Simulation summary

cubic diamond (carbon), Mo_C center, charge -1, spin 1/2, about D2d symmetry, nucleus: C with 4 C at 1.52 to 1.54 Å, 5.06 Å from the atom with the most spin, mean of 4 alike; HSE06 hybrid DFT; A_iso(¹³C): 2.69 MHz; dipolar ¹³C hyperfine coupling constant T (A∥ = a_iso + 2T): 0.15 MHz; spin-up minus spin-down electron count in the atom's Voronoi cell: 0.001 electrons
4H-silicon carbide, Oᵢ–Mg_Si center, 4H polytype, charge +1, spin 1/2, on the quasi-cubic site of Si, about C1 symmetry, nucleus: C with 4 Si at 1.87 to 1.90 Å, 2.85 Å from the atom with the most spin; PBEsol on HSE06 geometries; A_iso(¹³C): 7.60 MHz; dipolar ¹³C hyperfine coupling constant T (A∥ = a_iso + 2T): 6.24 MHz; spin-up minus spin-down electron count in the atom's Voronoi cell: 0.058 electrons